DFT results

Calculations on electrons as charge carriers in Ag3Sn2Ge3P6 (space group I-43m) with HSE06 + SOC yield a S at carrier concentration 1e+18 cm⁻³ and T = 300 K of -452 μV/K, a S at carrier concentration 1e+19 cm⁻³ and T = 300 K of -260 μV/K, a S at carrier concentration 1e+20 cm⁻³ and T = 300 K of -101 μV/K and a S at carrier concentration 1e+21 cm⁻³ and T = 300 K of -39 μV/K.
Calculations on Y3RuO7 (space group C2221) with r²SCAN and HSE06 yield an elastic stiffness constant C44 of 99.4 GPa, an elastic stiffness constant C55 of 90.2 GPa and an elastic stiffness constant C66 of 85.2 GPa.
With r²SCAN, we obtain for Li2U3V2O15 (space group I41/amd) (remark: has imaginary modes; without LO-TO splitting) a top zone-centre optical mode of 935 cm⁻¹.
Calculations on FrCaBO3 (space group P213) with r²SCAN yield a maximum phonon wavenumber of 1290 cm⁻¹, a zone-center wavenumber ν_LO of the highest longitudinal mode of 1290 cm⁻¹, a phonon band center of 413 cm⁻¹, a Debye temperature Θ_D based on the mean phonon frequency ⟨ω⟩ of 793 K, a maximum phonon gap of 335 cm⁻¹ and a zero-point energy correction of 76.8 meV/atom.
Calculations on Ba3Sr2Si2N6 (space group C2/c) with r²SCAN yield a ΔH_f of -1.16 eV/atom.
With r²SCAN, we obtain for ScInO3 (space group R-3) a position of the strongest infrared absorption band of 409 cm⁻¹, an I_IR of the strongest band of 1860 km/mol, a total IR intensity of 4629 km/mol and a max. polar LO freq. of 672 cm⁻¹.
Calculations on BiAsS3 (space group Pnma) with r²SCAN+rVV10 and r²SCAN yield a position of the strongest infrared absorption band of 85 cm⁻¹, an I_IR of the strongest band of 1549 km/mol, a total IR intensity of 4189 km/mol and a max. polar LO freq. of 339 cm⁻¹.
Calculations on ZrTiN (space group Pmmn) with r²SCAN yield a SC gap of 0.50 meV, a superconducting gap spread of 73 %, a London penetration depth λ_L of 64 nm, a coherence length ξ of 100 nm, an electronic specific heat coefficient γ including electron-phonon enhancement of 6.6 mJ/(K² mol of formula units) and a total density of states at E_F (spin up + spin down) of 0.59 per eV per atom.
Calculations on RhSbO4 (space group I41md) with r²SCAN (remark: without LO-TO splitting) yield a top zone-centre optical mode of 774 cm⁻¹.
Calculations on p-type carriers in Cs2Hg3S4 (space group Ibam) with r²SCAN + SOC (remark: The holes are so heavy that they may hop rather than move in bands, which the calculation assumes) yield a S at carrier concentration 1e+18 cm⁻³ and T = 600 K of 809 μV/K, a S at carrier concentration 1e+19 cm⁻³ and T = 600 K of 611 μV/K, a S at carrier concentration 1e+20 cm⁻³ and T = 600 K of 413 μV/K and a S at carrier concentration 1e+21 cm⁻³ and T = 600 K of 220 μV/K.
With r²SCAN and HSE06, we obtain for 6H-perovskite Ba3LuRu2O9 a max. polar LO freq. of 726 cm⁻¹.
Calculations on TmZn12 (space group I4/mmm) with r²SCAN yield a median phonon energy weighted by contribution to the resistivity at 77 K of 10 meV.
With r²SCAN + SOC, we obtain for potassium tetrachloropalladate(II) (K2PdCl4) (space group P4/mmm) an intrinsic thermopower at 900 K of -647 μV/K.
With r²SCAN + SOC, we obtain for p-type carriers in Cu4TiTe4 (space group I-42m) (remark: The undoped crystal's own electrons and holes change the coefficient by 10 μV/K or more up to 10¹⁹ per cm³ at 900 K, and the second set's often at heavier doping and lower temperature too. Those values hang on the gap, and on giving electrons and holes the same relaxation time. r2SCAN usually makes a gap too narrow. HSE06 gives these bands a gap of 1.47 eV) a max. power factor/τ (T = 300 K) of 18 ×10¹⁰ W/(m K² s), a max. power factor/τ (T = 600 K) of 41 ×10¹⁰ W/(m K² s) and a max. power factor/τ (T = 900 K) of 53 ×10¹⁰ W/(m K² s).
Calculations on electrons as charge carriers in gold monosulfide (AuS) (space group C2/m) with HSE06 + SOC yield a S at carrier concentration 1e+18 cm⁻³ and T = 600 K of -574 μV/K, a S at carrier concentration 1e+19 cm⁻³ and T = 600 K of -376 μV/K, a S at carrier concentration 1e+20 cm⁻³ and T = 600 K of -186 μV/K and a S at carrier concentration 1e+21 cm⁻³ and T = 600 K of -53 μV/K.
Calculations on spinel ZnSc2Se4 with r²SCAN yield a mean on-site interatomic force constant (IFC) for Zn of 81 N/m, a mean on-site interatomic force constant (IFC) for Sc of 120 N/m and a mean on-site interatomic force constant (IFC) for Se of 111 N/m.